Task: estimate the HSE03 result for ZrSnPtS₆ (Cm, no. 8).
Answer: theoretical Eg^dir 2.014 eV and harmonic mean of the directional hole effective masses 0.827 m₀

Task: estimate the HSE06 hybrid DFT result for the (100) surface of KAgInCl6 (C2) (13.8 Å film) (remark: doubtful: the gap is so narrow that the bands may be crossed or inverted).
Answer: theoretical Eg^dir 0.084 eV

Q: What does HSE06+D3(BJ) give for a sheet of Li2ThBr6 (P-31m) (1 layer)?
A: The theoretical Eg^dir is 5.600 eV.

Task: estimate the optB86b-vdW result for a (010)-oriented surface of strontium metasilicate (SrSiO₃) (Pna2₁, no. 33) (11.3 Å slab).
Answer: theoretical Eg^dir 3.634 eV

Task: estimate the HISS result for a (010)-oriented surface of CdZn₄S₂Te₃ (Cm, no. 8) (4.2 Å slab).
Answer: theoretical Eg^dir 3.690 eV

Q: What does r2SCAN meta-GGA give for the (100) surface of AgPb2ClBr4 (C2/m) (5.9 Å film)?
A: The theoretical Eg^dir is 2.554 eV.

Q: What does BLYP give for hexagonal LaH3O3 (P63/m)?
A: The theoretical Eg^dir is 3.800 eV.

Task: estimate the HSE06 hybrid DFT result for a (100)-oriented surface of YSc₂N₃ (P4/nmm, no. 129) (9.8 Å slab).
Answer: theoretical Eg^dir 1.430 eV